Simulation summary

When Re4Ta2W (C2/m, no. 12) is calculated with GGA-PBEsol, the volume is 15.5 Å^3/atom.